CH3C(CH2)C(CH2)(CH3)O* + O* → CH3C(CH2)(O)C(CH2)CH2* + OH* step on the (10-11) surface of Ru by rev-vdW-DF2 (remark: this method missed its lab check) -> ΔE‡ from the separately adsorbed reactants 1.44 eV
conversion of surface-bound MoOF4 and Si(CH3)3 into surface-bound MoOF3 and SiF(CH3)3 on Mo(110) by optB88-vdW//rev-vdW-DF2 (remark: the same calculation in rev-vdW-DF2 missed its lab check; only an estimate, as no saddle converged) -> ΔE‡ from the separately adsorbed reactants 0.53 eV
step acac + O → CH3C(O)CC(CH3)O + OH with all species adsorbed on iridium (211), acac: acetylacetonate by optB88-vdW//rev-vdW-DF2 (remark: the same calculation in rev-vdW-DF2 missed its lab check; a much lower path may exist) -> ΔE‡ from the separately adsorbed reactants 1.88 eV
reaction of adsorbed Al(CH3CH(CH2)CH3) with adsorbed H to form adsorbed Al and adsorbed CH3CH(CH3)CH3 on the Al/Sc-terminated Al3Sc(111) surface by rev-vdW-DF2 (remark: this method missed its lab check) -> ΔE‡ from the separately adsorbed reactants 1.96 eV